DFT results

crystal, symmetry, case, theory, remark, result
Sb3O4I, "P4/mmm, no. 123", -, OFR2, -, computed min. direct gap 1.611 eV
MgCd3SeTe3, P3m1, -1.5% uniaxial strain along [11-20], HSE06, -, "computed min. direct gap 1.353 eV; energy difference ΔE with respect to the unstrained lattice 0.967 meV/atom; uniaxial stress (+ tensile, − compressive) -0.618 GPa"
ordered CuGa0.5Al0.5O2, "P-3m1, no. 164", at p = 8 GPa, HSEsol, -, computed min. direct gap 3.775 eV
K2TeBr4, "I4/mmm, no. 139", -, RS-DDH, -, computed min. direct gap 3.809 eV
CuAuK2S2, "C2/m, no. 12", -, DD-RSH-CAM, -, computed min. direct gap 3.565 eV
CsRbCaFI3, Imm2, -, DD-RSH-CAM, -, computed min. direct gap 6.142 eV
PbCdGeO4, "Pmc21, no. 26", -, HSEsol+SOC, doubtful, computed min. direct gap 0.399 eV
Nb2Pd3O8, "P-1, no. 2", lattice fixed to that of Cu3Nb2O8, HSE06, doubtful, computed min. direct gap 1.561 eV